formula, space group, functional, result
C4 Cr2 Si1 V1, P3m1, HSE06, C33 294.4 GPa; C44 75.18 GPa; Poisson's ratio from the Hill-averaged bulk and shear moduli 0.341; vL (polycrystal) 8.546 km s⁻¹; isotropic aggregate VS 4.201 km s⁻¹; Debye temperature from elastic wave velocities 647.6 K
PbCdSnTe3, P3m1, PBEsol, C33 65.35 GPa; C44 24.23 GPa; Poisson's ratio from the Hill-averaged bulk and shear moduli 0.322; vL (polycrystal) 3.172 km s⁻¹; isotropic aggregate VS 1.624 km s⁻¹; Debye temperature from elastic wave velocities 173.5 K
Cd1 Mg2 S3, I-4m2, LDA, C33 73.84 GPa; C44 28.08 GPa; Poisson's ratio from the Hill-averaged bulk and shear moduli 0.368; vL (polycrystal) 5.284 km s⁻¹; isotropic aggregate VS 2.417 km s⁻¹; Debye temperature from elastic wave velocities 287.5 K
NaCa2AsO, P4/mmm, LDA, C33 150.9 GPa; C44 45.89 GPa; Poisson's ratio from the Hill-averaged bulk and shear moduli 0.190; vL (polycrystal) 6.388 km s⁻¹; isotropic aggregate VS 3.953 km s⁻¹; Debye temperature from elastic wave velocities 491.4 K
Ge3 Pb1, P-4m2, PBEsol, C33 77.75 GPa; C44 35.52 GPa; Poisson's ratio from the Hill-averaged bulk and shear moduli 0.276; vL (polycrystal) 3.663 km s⁻¹; isotropic aggregate VS 2.038 km s⁻¹; Debye temperature from elastic wave velocities 225.2 K
Au1 Pd1 Sn4, P4/mmm, PBEsol, C33 106.7 GPa; C44 4.40 GPa; directionally averaged bare plasma frequency 6.747 eV; intraband plasma frequency ωp (E ∥ ab) 6.686 eV; free-carrier plasma energy in the c direction 6.869 eV; ⟨ρλ⟩ (orientational average) 10.91 10⁻¹⁶ Ω m²
MgAl2Se4, P-42m, PBEsol, C33 53.02 GPa; C44 22.32 GPa; Poisson's ratio from the Hill-averaged bulk and shear moduli 0.298; vL (polycrystal) 4.207 km s⁻¹; isotropic aggregate VS 2.257 km s⁻¹; Debye temperature from elastic wave velocities 257.3 K
B2 Ga1 N1 Sb2, P3m1, PBEsol, C33 244.9 GPa; C44 55.86 GPa; Poisson's ratio from the Hill-averaged bulk and shear moduli 0.232; vL (polycrystal) 5.689 km s⁻¹; isotropic aggregate VS 3.360 km s⁻¹; Debye temperature from elastic wave velocities 438.7 K
KLiSe, P4/nmm, PBEsol, C33 39.69 GPa; C44 13.77 GPa; Poisson's ratio from the Hill-averaged bulk and shear moduli 0.243; vL (polycrystal) 4.058 km s⁻¹; isotropic aggregate VS 2.363 km s⁻¹; Debye temperature from elastic wave velocities 271.4 K
Cs1 La1 Mo2 O8, P-3m1, BEEF-vdW, C33 13.93 GPa; C44 11.05 GPa; Poisson's ratio from the Hill-averaged bulk and shear moduli 0.235; vL (polycrystal) 2.950 km s⁻¹; isotropic aggregate VS 1.737 km s⁻¹; Debye temperature from elastic wave velocities 198.2 K
Lu4SnC2Sb, P-6m2, PBEsol, C33 185.5 GPa; C44 59.68 GPa; Poisson's ratio from the Hill-averaged bulk and shear moduli 0.228; vL (polycrystal) 4.205 km s⁻¹; isotropic aggregate VS 2.497 km s⁻¹; Debye temperature from elastic wave velocities 304.7 K
Mg4HgO5, I4/m, LDA, C33 275.6 GPa; C44 103.6 GPa; Poisson's ratio from the Hill-averaged bulk and shear moduli 0.255; vL (polycrystal) 6.834 km s⁻¹; isotropic aggregate VS 3.920 km s⁻¹; Debye temperature from elastic wave velocities 596.8 K